DFT results

monoclinic BiMn2Na3O6 in #5, +2.25% (001) biaxial strain, out-of-plane dimension fixed by MACE-MPA-0 (machine-learned potential) -> energy relative to the unstrained structure 9.621 meV per atom, mean in-plane stress σ∥ (positive = tensile) 5.006 GPa